Calculated properties

crystal	space group	system	method	remark	result
ZnO(0001) (wurtzite, hydroxylated, 5.6 bridging OH/nm²)	-	F atom (bonded to Mo; accepting an H bond from O; one of 5 alike) of intact adsorbed MoF6, adsorbate coverage of 0.92 per nm²	r2SCAN ΔSCF on r2SCAN+rVV10 geometries	not checked against measurements; the slab has an unscreened polarization field; partly dissociated, with a bond stretched by over 18%; a bond of the surface opens	chemical shift ΔE<sub>b</sub> of the fluorine 1s binding energy relative to fluorine bonded to molybdenum in MoF<sub>6</sub> vapour -5.45 eV; initial-state component of the F 1s binding energy shift with respect to F bound to Mo in gaseous MoF<sub>6</sub> -4.37 eV; final-state contribution to the F 1s core-level shift relative to F bonded to Mo in gas-phase MoF<sub>6</sub> -1.08 eV
hydroxylated monoclinic HfO2(001), with 7.6 bridging OH per nm²	-	F atom (in C4HF6; bonded to C, and to Hf of the surface) of reacted hexafluorobutadiene (turned into C4HF6 (with H from the slab, on Hf and O)), coverage 0.95 per nm²	HSE06 ΔSCF on r2SCAN+rVV10 geometries	not checked against measurements; other products may be lower	ΔBE F 1s vs. gaseous C<sub>4</sub>F<sub>6</sub> reference (F bonded to C, r(F–C) 1.35 Å) -1.67 eV
clean hexagonal La<sub>2</sub>O<sub>3</sub>(0001)	-	F atom (bonded to C, and to La of the surface) of intact adsorbed hexafluoroacetylacetone (enol), adsorbate coverage of 0.83 per nm²	r2SCAN ΔSCF on r2SCAN+rVV10 geometries	not checked against measurements; a little less sure, as it converged slowly	core-level F 1s binding-energy shift relative to F bonded to C in gaseous Hhfac, a mean over 3 such atoms -1.75 eV; final-state (screening) part of the F 1s shift (relative to F bonded to C in gaseous Hhfac, a mean over 3 such atoms) -1.30 eV
α-cristobalite SiO2(101) with 4.9 single silanols per nm²	-	F atom (bonded to Si of the surface) of reacted ClF3 (split into ClF2HO (with OH from the slab, with no bond to the surface) and F (on Si)), coverage 0.61 per nm²	HSE06 ΔSCF on r2SCAN+rVV10 geometries	not checked against measurements; other products may be lower	F 1s BE shift from the 3-atom average of F bonded to Cl in gas-phase ClF<sub>3</sub> -0.61 eV
bare AlN (10-10) substrate	-	F atom (in C5H2F5O2; bonded to C; one of 4 alike) of reacted hexafluoroacetylacetone (enol) (split into C5H2F5O2 (on Al and N) and F (on Al)), adsorbate coverage of 1.08 per nm²	r2SCAN ΔSCF on r2SCAN+rVV10 geometries	not checked against measurements; other products may be lower	core-level F 1s binding-energy shift relative to F bonded to C in gaseous Hhfac, a mean over 6 such atoms -1.07 eV; initial-state part of the F 1s shift (relative to F bonded to C in gaseous Hhfac, a mean over 6 such atoms) 0.12 eV; final-state (screening) part of the F 1s shift (relative to F bonded to C in gaseous Hhfac, a mean over 6 such atoms) -1.19 eV
hydroxylated anatase TiO2(001), with 4.7 terminal OH per nm²	-	F atom (bonded to Xe, and to Ti of the surface) of intact adsorbed XeF2, coverage 0.78 per nm²	r2SCAN ΔSCF on r2SCAN+rVV10 geometries	not checked against measurements; the real surface's full reconstruction is left out; at best metastable, as a reacted form is lower; less sure, as electrons probably drifted into a level that the hole pulls down	chemical shift ΔE<sub>b</sub> of the fluorine 1s binding energy relative to fluorine bonded to xenon in XeF<sub>2</sub> vapour -0.68 eV; final-state contribution to the F 1s core-level shift relative to F bonded to Xe in gas-phase XeF<sub>2</sub> -1.73 eV
a-Al<sub>2</sub>O<sub>3</sub> with F coverage of 7.2 nm⁻²	-	F atom (bonded to C, and to Al of the surface) of intact adsorbed hexafluorobutadiene, adsorbate coverage of 0.90 per nm²	HSE06 ΔSCF on r2SCAN+rVV10 geometries	not checked against measurements; one small patch, and a learned potential made the glass; the surface is metastable, as it has a lower form	F 1s core-level shift relative to F bonded to C in gas-phase C<sub>4</sub>F<sub>6</sub> (heavy-atom neighbor at 1.35 Å) 1.02 eV
Si<sub>0.5</sub>Ge<sub>0.5</sub>(100) surface with OH bound to the Si atom and H to the Ge atom of each dimer, on alternating sides of the row	-	F atom (bonded to Cl; accepting an H bond from O; one of 3 alike) of intact adsorbed ClF3, adsorbate coverage of 0.82 per nm²	r2SCAN ΔSCF on r2SCAN+rVV10 geometries	not checked against measurements; one random arrangement of the alloy; at best metastable, as a reacted form is lower; less sure, as electrons probably drifted into a level that the hole pulls down	F 1s BE shift from the 3-atom average of F bonded to Cl in gas-phase ClF<sub>3</sub> -4.92 eV; CLS_FS of F 1s with respect to F bonded to Cl in gaseous ClF<sub>3</sub>, a mean over 3 such atoms -2.76 eV
bare MgO (100) substrate	-	F atom (bonded to C, and to Mg of the surface; F-C 1.52 Å, F-surface Mg 2.08 Å) of intact adsorbed hexafluorobutadiene, adsorbate coverage of 0.71 per nm²	HSE06 ΔSCF on r2SCAN+rVV10 geometries	not checked against measurements; at best metastable, as a reacted form is lower	F 1s core-level shift relative to F bonded to C in gas-phase C<sub>4</sub>F<sub>6</sub> (heavy-atom neighbor at 1.35 Å) -3.66 eV
bare GaN (10-10) substrate	-	F atom (bonded to Xe, and to Ga of the surface) of intact adsorbed XeF2, adsorbate coverage of 1.01 per nm²	PBEsol ΔSCF on r2SCAN+rVV10 geometries	not checked against measurements; at best metastable, as a reacted form is lower; less sure, as electrons probably drifted into a level that the hole pulls down	chemical shift ΔE<sub>b</sub> of the fluorine 1s binding energy relative to fluorine bonded to xenon in XeF<sub>2</sub> vapour -1.86 eV
pristine Ir(111)	-	F atom (in F5W; bonded to W; F-W 1.89 Å) of the adsorbed product of the step WF6 → WF5* + F*, adsorbate coverage of 0.98 per nm²	RPBE ΔSCF on r2SCAN+rVV10 geometries	not checked against measurements; the product may have lower forms; a charge-transfer final state, so the main line may lie higher	F 1s BE shift (after adding the work function of the surface without adsorbates, reference: F attached to W in WF<sub>6</sub> vapor) -4.55 eV
cubic Sc2O3	Ia-3	F on O's site next to Zr on Sc's site, charge 0, on the Sc site with 6 O at 2.08 to 2.16 Å, atom: F with 3 Sc at 2.14 to 2.27 Å, 1 Zr at 2.64 Å and 4 O at 2.66 to 2.76 Å, part of the defect	HSE06 ΔSCF on r2SCAN geometries	such values missed their lab check, which had only other elements	F 1s core-level binding energy shift relative to substitutional F on the O site in charge state +1 -0.73 eV
bare (001) surface of C54-TiSi<sub>2</sub>	-	F atom (bonded to C; one of 2 alike) of intact adsorbed CF3, adsorbate coverage of 0.64 per nm²	PBEsol ΔSCF on r2SCAN+rVV10 geometries	not checked against measurements; the thin slab distorts; the surface is metastable, as it has a lower form	F 1s BE shift (after adding the work function of the surface without adsorbates, reference: F attached to H in HF vapor) -2.49 eV
F–Si(100)(2×1) with one Si–F bond per dimer atom	-	F atom (in C4F5; bonded to C; F-C 1.31 Å; one of 4 alike) of reacted hexafluorobutadiene (split into C4F5 (on Si) and F (on Si)), adsorbate coverage of 0.85 per nm²	HSE06 ΔSCF on r2SCAN+rVV10 geometries	not checked against measurements; other products may be lower	ΔBE F 1s vs. gaseous C<sub>4</sub>F<sub>6</sub> reference (F bonded to C, r(F–C) 1.31 Å) -0.90 eV
cubic Y2O3	Ia-3	F on O's site next to Zr on Y's site, charge 0, on the Y site with 6 O at 2.25 to 2.33 Å, atom: F with 3 Y at 2.25 to 2.38 Å and 2 O at 2.80 to 2.86 Å, part of the defect	PBEsol ΔSCF on r2SCAN geometries	such values missed their lab check, which had only other elements; less sure, as charge may have moved towards the hole	F 1s core-level binding energy shift relative to substitutional F on the O site in charge state +1 -0.98 eV
gaseous fluorine (F2)	-	F atom (bonded to F; one of 2 alike), isolated molecule	CCSD(T) with a fixed core hole on r2SCAN+rVV10 geometries	-	chemical shift ΔE<sub>b</sub> of the fluorine 1s binding energy relative to fluorine bonded to hydrogen in HF vapour 2.47 eV
bare InP (110) substrate	-	F atom (bonded to In of the surface) of reacted NF3 (split into N (on In and P), 2 × F (on P) and F (on In)), adsorbate coverage of 0.68 per nm²	PBEsol ΔSCF on r2SCAN+rVV10 geometries	not checked against measurements; other products may be lower	chemical shift ΔE<sub>b</sub> of the fluorine 1s binding energy relative to fluorine bonded to nitrogen in NF<sub>3</sub> vapour -7.07 eV
bare amorphous InGaZnO4	-	F atom (bonded to C; F-C 1.33 Å; one of 3 alike) of intact adsorbed hexafluoroacetylacetone (enol), coverage 0.86 per nm²	HSE06 ΔSCF on r2SCAN+rVV10 geometries	not checked against measurements; one small patch, and a learned potential made the glass; at best metastable, as a reacted form is lower; a bond of the surface opens	core-level F 1s binding-energy shift (relative to F bonded to C in gaseous Hhfac, F-C 1.35 Å) -0.25 eV
bare W(110)	-	F atom (in F3W; bonded to W) of the adsorbed product of the step WF4* → WF3* + F* (earlier: WF6 dissociates at its bond to F, then the fragment gives F to the face), coverage 0.88 per nm²	PBEsol ΔSCF on r2SCAN+rVV10 geometries	not checked against measurements; the product may have lower forms	F 1s BE shift (after adding the work function of the surface without adsorbates, reference: F attached to W in WF<sub>6</sub> vapor) -4.90 eV
Ru(0001) fully covered with fcc-site H	-	F atom (bonded to C; one of 2 alike) of intact adsorbed CF2, adsorbate coverage of 0.99 per nm²	r2SCAN ΔSCF on r2SCAN+rVV10 geometries	not checked against measurements; at best metastable, as a reacted form is lower; a bond of the surface opens	F 1s BE shift (after adding the work function of the surface without adsorbates, reference: F attached to C in CF<sub>2</sub> vapor) -4.73 eV; F 1s BE shift, initial-state part (adsorbate-free surface WF added, reference: F bonded to C in gas-phase CF<sub>2</sub>) -1.38 eV; electronic relaxation part of the work-function-corrected fluorine 1s XPS shift vs. F attached to C in CF<sub>2</sub> vapour (Φ of the adsorbate-free surface added) -3.35 eV
pristine Mo(110)	-	F atom (bonded to C, and to Mo of the surface) of intact adsorbed CH3F, adsorbate coverage of 0.89 per nm²	PBEsol ΔSCF on r2SCAN+rVV10 geometries	not checked against measurements	F 1s BE shift (after adding the work function of the surface without adsorbates, reference: F attached to C in CH<sub>3</sub>F vapor) -1.43 eV
bare In<sub>0.5</sub>Ga<sub>0.5</sub>As (110) substrate	-	F atom (bonded to C; one of 6 alike) of intact adsorbed hexafluoroacetylacetone (enol), adsorbate coverage of 0.69 per nm²	HSE06 ΔSCF on r2SCAN+rVV10 geometries	not checked against measurements; the alloy is an ordered stand-in	core-level F 1s binding-energy shift relative to F bonded to C in gaseous Hhfac, a mean over 6 such atoms -1.93 eV
zirconium(IV) silicate (ZrSiO<sub>4</sub>)	No. 141	fluorine-for-oxygen substitution next to an oxygen vacancy defect, charge +1, atom: F with 1 Si at 1.78 Å and 2 Zr at 2.28 to 2.48 Å, part of the defect	HSE06 ΔSCF on r2SCAN geometries	such values missed their lab check, which had only other elements	F 1s core-level binding energy shift relative to substitutional F on the O site in charge state +1 -1.15 eV